Simulation summary

At the HSE06 level, neutral tin on the germanium site in GeSi₃C₃Sn in Pm (vs. pure elements, 32 atoms/cell) (remark: doubtful: it includes the strain energy of another functional's geometry) shows a defect formation energy of 1.97 eV.